Calculated properties

Formula & Symmetry & Case & Theory & Remark & Ionization potential [eV] \\
\hline
CsHg2GaTe4 & I222 & (001) surface, 4.7 Å film & rMS-RPBEl & - & 5.19 \\
Cd4S3Te & R3m & (11-20)-oriented surface, 8.5 Å film & DFT (PBEsol) & - & 5.64 \\
SrScCuSeTe2 & Cmcm & (110)-oriented surface, 11.9 Å film & rev-vdW-DF2 & - & 4.74 \\
lutetium scandate & Pnma & (100)-oriented surface, 5.6 Å film & HSE06 hybrid DFT & - & 6.60 \\
CsIO3 & Pmn21 & (100) surface, 13.1 Å film & HSE12s & - & 7.01 \\
calcium metagermanate & R-3 & (11-20)-oriented surface, 5.2 Å film & DFT-LDA & - & 6.11 \\
Pt3TeS4Se & - & Se_S^× (site 2 of 2) in a sheet, 36-atom cell & DFT (PBEsol) & doubtful & 5.38 \\
WMoS3Se & - & V_S^× (site 3 of 3) in a sheet, 36-atom cell & DFT (PBEsol) & doubtful & 5.86 \\
LuScS2Br2 & - & neutral Lu-on-Sc antisite in a sheet, 36-atom cell & r2SCAN meta-GGA & doubtful & 7.05 \\
CdZn2Se3 & - & Zn_Cd^× in a sheet, 36-atom cell & DFT-LDA & - & 6.04 \\
B2PSb & R3m & (11-20) surface, 10.4 Å film & rSCAN & - & 4.89 \\
RbNa2H3 & Immm & (010)-oriented surface, 9.5 Å film & N12-SX & - & 4.54 \\
ScAgTe2O8 & Cmmm & (010)-oriented surface, 10.7 Å film & HSE03 & - & 6.52 \\
SnPt3S2Se6 & - & two-dimensional crystal & DFT (PBEsol) & doubtful & 5.59 \\
RhPCl2 & P3m1 & two-dimensional crystal, 3 layers & rVV10 & doubtful & 7.23 \\
Sr2CaI6 & - & V_Ca^× in a sheet, 45-atom cell & r2SCAN meta-GGA & - & 6.77 \\